DFT results

Formula, Case, Method, Remark, Result
bare tungsten(110), "reaction HfCpCl3 → Hf(C5H5)Cl2* + Cl* (HfCpCl3 = trichloro(cyclopentadienyl)hafnium) at a full inhibitor layer of aniline (bound by aniline → C6H6N* + ½ H2; 2.7 per nm²), A = 1.48 nm², P = 10 Pa", transition-state theory on optB88-vdW//r2SCAN+rVV10, "not checked against measurements; from a constrained structure, not a true saddle; the product can fall back, so it assumes a further step that takes 1 s; the top may be a constrained point on the way into the layer; with estimated vibrations", "log10 of the net rate per site in s⁻¹, ignoring competing reactions (150 °C) -7.0; log10 of the net rate per site in s⁻¹, ignoring competing reactions (250 °C) -8.5; log10 of the net rate per site in s⁻¹, ignoring competing reactions (350 °C) -9.5"
amorphous SiO2 with 4.1 OH per nm², "reaction O-[C3H9Si]* + Si(NCO)4 → O-Si(NCO)3* + [C3H9Si]NCO at a full inhibitor layer of (dimethylamino)trimethylsilane (bound by SiMe3(NMe2) + H* → SiC3H9* + C2H7N; 2.8 per nm²), less one molecule per cell,, 1.45 nm² cell", r2SCAN+rVV10, not checked against measurements; one patch of a glass that a learned potential made; the slab has a lower form, transition-state energy (relative to the separated reactants) 1.55 eV; activation barrier (from the adsorbed state) 2.47 eV; reaction energy (from the separated reactants to the adsorbed products) -0.61 eV; reaction energy (from the separated reactants to the separated products) -0.17 eV
clean TiN(100), "reaction MoCl5 → MoCl5* (between the inhibitors) at a full inhibitor layer of benzenethiol (bound by PhSH → C6H5S* + ½ H2; 2.8 per nm²), A = 1.78 nm², P = 10 Pa", transition-state theory on r2SCAN+rVV10, "not checked against measurements; a lower path may exist; from a constrained structure, not a true saddle; the inhibitors move aside, over an unknown barrier; the top may be a constrained point on the way into the layer; with estimated vibrations", log10 of the prefactor of the reaction from the adsorbed state in s⁻¹ (400 °C) 14.6; log10 of the rate constant of the reaction from the adsorbed state in s⁻¹ (400 °C) -3.6
amorphous HfO2 with 6.7 OH per nm², "reaction O-H* + Mo(NMe2)4 → O-Mo(NMe2)3* + HNMe2 (Mo(NMe2)4 = tetrakis(dimethylamido)molybdenum), 1.19 nm² cell", r2SCAN+rVV10, not checked against measurements; one patch of a glass that a learned potential made; the path was followed in a higher electronic state, reaction energy (from the separated reactants to the adsorbed products) -2.31 eV; desorption energy of the gaseous product 0.90 eV
amorphous Ta2O5 surface with an OH density of 4.7 nm⁻², "MoCl5 adsorbed on a full inhibitor layer of butanethiol (bound by BuSH + OH* → C4H9S* + H2O; 3.1 per nm²), A = 1.27 nm² per cell", transition-state theory on HSE06-D3(BJ)//r2SCAN+rVV10, not checked against measurements; one patch of a glass that a learned potential made; other bonds change too; the slab has a lower form; with estimated vibrations, log10 of the rate constant of molecular desorption in s⁻¹ (550 °C) 9.0
"hydroxylated hexagonal La2O3(0001), with 10.0 OH per nm²", "reaction [C6H6N]* + HfCl4 → Cl* + [C6H6N]HfCl3 at a full inhibitor layer of aniline (bound by aniline + OH* → C6H6N* + H2O; 3.3 per nm²), less one molecule per cell,, 1.20 nm² cell, gas at 10 Pa", transition-state theory on HSE06-D3(BJ)//r2SCAN+rVV10, "not checked against measurements; from a constrained structure, not a true saddle; in the adsorbed product the ligand only bridges to the surface; the constraint may raise the top; the products lie above the transition state; the slab has a lower form; the surface has many forms, and lower ones may exist; with estimated vibrations", "log10 of the net rate per site in s⁻¹, ignoring competing reactions (150 °C) 1.9; log10 of the net rate per site in s⁻¹, ignoring competing reactions (250 °C) 4.1; log10 of the net rate per site in s⁻¹, ignoring competing reactions (350 °C) 4.1"
bare ruthenium(0001), "inhibitor layer of imidazole (bound by imidazole → C3H3N2* + ½ H2), A = 1.57 nm² per cell", r2SCAN+rVV10, this method missed its lab check on layers' densities and losses; this form may be reached only by further steps, saturation coverage (until sites run out or further molecules gain over 1.5 eV less than the first) 4.4 molecules per nm²
bare copper(111), "reaction Ru(dmpd)2 → Ru(dmpd)* + dmpd* (Ru(dmpd)2 = bis(2,4-dimethylpentadienyl)ruthenium), A = 1.48 nm² per cell", RPBE//r2SCAN+rVV10, "r2SCAN+rVV10 missed its lab check on barriers; from a constrained structure, not a true saddle", activation barrier (from the adsorbed state) 2.79 eV; transition-state energy (relative to the separated reactants) 3.44 eV
bare Mo(110), "reaction Ta(NtBu)(NMe2)3 → Ta(NtBu)(NMe2)2* + NMe2* (Ta(NtBu)(NMe2)3 = (tert-butylimido)tris(dimethylamido)tantalum) at a full inhibitor layer of butanethiol (bound by BuSH → C4H9S* + ½ H2; 5.9 per nm²), less one molecule per cell,, 1.54 nm² cell", rev-vdW-DF2//r2SCAN+rVV10, "not checked against measurements; from a constrained structure, not a true saddle; its electronic state is in doubt; the inhibitors move aside, over an unknown barrier", activation barrier (from the adsorbed state) 6.27 eV
Si(100)-(2×1):H with one H per dimer atom, "reaction Hf(MeCp)2Me(OMe) → Hf(MeCp)2(OMe)* + Me* (opening one of the surface's Si-Si bonds; Hf(MeCp)2Me(OMe) = methoxo(methyl)bis(methylcyclopentadienyl)hafnium), A = 1.18 nm², P = 10 Pa", transition-state theory on rev-vdW-DF2//r2SCAN+rVV10, "this method missed its lab check on sticking probabilities; from a constrained structure, not a true saddle; the product can fall back, so it assumes a further step that takes 1 s; with estimated vibrations", "log10 of the net rate per site in s⁻¹, ignoring competing reactions (150 °C) -12.6; log10 of the net rate per site in s⁻¹, ignoring competing reactions (250 °C) -11.4; log10 of the net rate per site in s⁻¹, ignoring competing reactions (350 °C) -12.1; log10 of the net rate per site in s⁻¹, ignoring competing reactions (450 °C) -12.7"
amorphous Al2O3 with 7.2 F per nm², "reaction F* + MoCl5 → Cl* + MoFCl4, 1.11 nm² cell", r2SCAN+rVV10, one patch of a glass that a learned potential made; other bonds change too; the slab has a lower form, length of the new Cl-Al bond in the product 2.26 Å
"(0001) surface of wurtzite CoO bearing 5.7 bridging OH groups per square nanometre, representing cobalt native oxide", "bis(ethylcyclopentadienyl)ruthenium adsorbed on a full inhibitor layer of 3-hexyne (bound by hexyne + H* → C6H11*; 2.8 per nm²), less one molecule per cell,, A = 1.40 nm², P = 10 Pa", transition-state theory on rev-vdW-DF2//r2SCAN+rVV10, not checked against measurements; this method nearly closes the oxide's gap; with estimated vibrations, "log10 of the equilibrium fractional coverage by the intact molecule, ignoring reactions (250 °C) -7.3"